bare W(110) surface, reaction HfCl4 → HfCl3* + Cl* at a full inhibitor layer of isopropanol (bound by iPrOH → C3H7O* + ½ H2; 4.0 per nm²), cell footprint 1.48 nm² / optB88-vdW//r2SCAN+rVV10 (remark: not checked against measurements; the inhibitors move aside, over an unknown barrier; the top may be a constrained point on the way into the layer) / transition-state energy (relative to the separated reactants) 0.51 eV / shift of the transition-state energy by the inhibitor (inhibited less uninhibited surface, each at its best site) 2.96 eV
bare Ru(0001) surface, reaction [C5H9O2]* + Ru(EtCp)2 → EtCp* + [C5H9O2]Ru(EtCp)* (Ru(EtCp)2 = bis(ethylcyclopentadienyl)ruthenium) at a full inhibitor layer of pivalic acid (bound by tBuCOOH → C5H9O2* + ½ H2; 3.8 per nm²), cell footprint 1.57 nm² / optB88-vdW//r2SCAN+rVV10 (remark: not checked against measurements; from a constrained structure, not a true saddle) / transition-state energy (relative to the separated reactants) 4.93 eV / activation barrier (from the adsorbed state) 5.78 eV
amorphous Si3N4 with surface densities of 4.3 NH2 and 4.3 NH per nm², reaction [C2H3O2]* + Hf(NO3)4 → NO3* + [C2H3O2]Hf(NO3)3 at a full inhibitor layer of acetic acid (bound by AcOH + NH2* → C2H3O2* + NH3; 4.3 per nm²), cell footprint 1.16 nm² / rev-vdW-DF2//r2SCAN+rVV10 (remark: not checked against measurements; from a constrained structure, not a true saddle; its edge-sharing tetrahedra may be unusually reactive; one patch of a glass that a learned potential made; the slab has a lower form) / transition-state energy (relative to the separated reactants) 1.60 eV / activation barrier (from the adsorbed state) 2.70 eV
a-SiO2 with an OH site density of 4.1 sites/nm², reaction [C2H3O2]* + Hf(NEtMe)4 → NEtMe* + [C2H3O2]Hf(NEtMe)3 (Hf(NEtMe)4 = tetrakis(ethylmethylamido)hafnium) at a full inhibitor layer of acetic acid (bound by AcOH + OH* → C2H3O2* + H2O; 3.4 per nm²), less one molecule per cell,, cell footprint 1.45 nm² / HSE06-D3(BJ)//r2SCAN+rVV10 (remark: not checked against measurements; from a constrained structure, not a true saddle; one patch of a glass that a learned potential made; the slab has a lower form) / transition-state energy (relative to the separated reactants) -0.19 eV / activation barrier (from the adsorbed state) 0.70 eV
bare Cu(111) surface, reaction Hf(NMe2)4 → Hf(NMe2)3* + NMe2* (Hf(NMe2)4 = tetrakis(dimethylamido)hafnium) at a full inhibitor layer of CF3COOH (bound by CF3COOH → C2O2F3* + ½ H2; 6.1 per nm²), cell footprint 1.48 nm² / rev-vdW-DF2//r2SCAN+rVV10 (remark: not checked against measurements; a lower path may exist; from a constrained structure, not a true saddle; the inhibitors move aside, over an unknown barrier) / transition-state energy (relative to the separated reactants) 4.19 eV
amorphous HfO2 with 6.7 OH per nm², reaction [CHO2]* + HfCp(NMe2)3 → NMe2* + [CHO2]Hf(C5H5)(NMe2)2* (HfCp(NMe2)3 = (cyclopentadienyl)tris(dimethylamido)hafnium) at a full inhibitor layer of HCOOH (bound by HCOOH + OH* → CHO2* + H2O; 6.7 per nm²), less one molecule per cell,, 1.19 nm² cell / rev-vdW-DF2//r2SCAN+rVV10 (remark: not checked against measurements; from a constrained structure, not a true saddle; one patch of a glass that a learned potential made; the top may be a constrained point on the way into the layer) / transition-state energy (relative to the separated reactants) -0.26 eV
a-Al2O3 with an OH site density of 7.2 sites/nm², reaction O-H* + MoO2Cl2 → O-MoO2Cl* + HCl at a full inhibitor layer of hexafluoroacetylacetone (enol) (bound by Hhfac + OH* → C5HO2F6* + H2O; 2.7 per nm²), cell footprint 1.11 nm² / rev-vdW-DF2//r2SCAN+rVV10 (remark: not checked against measurements; one patch of a glass that a learned potential made; the slab has a lower form) / transition-state energy (relative to the separated reactants) 1.19 eV / activation barrier (from the adsorbed state) 1.55 eV / reaction energy (from the separated reactants to the adsorbed products) 0.50 eV / reaction energy (from the separated reactants to the separated products) 0.62 eV